Calculations on a Pd interstitial defect in Ge4Se3S in P-1 (chemically ordered alloy) with r²SCAN+rVV10 yield a Q_Bader(Pd), q = +2 of -0.06 e and a Q_Bader(Pd), q = 0 of -0.13 e.
Calculations on a Pd interstitial defect in 3R-MoS2 in R3m with r²SCAN+rVV10 yield a Q_Bader(Pd), q = +1 of 0.27 e and a Q_Bader(Pd), q = 0 of 0.20 e.
With r2SCAN meta-GGA, we obtain for Al-site Pd in CuAu-ordered GaAlAs2 (chemically ordered alloy) (remark: this charge state isn't settled) a Q_Bader(Pd), q = +2 of -0.05 e, a Q_Bader(Pd), q = +1 of -0.07 e, a Q_Bader(Pd), q = 0 of -0.05 e and a Q_Bader(Pd), q = -1 of -0.10 e.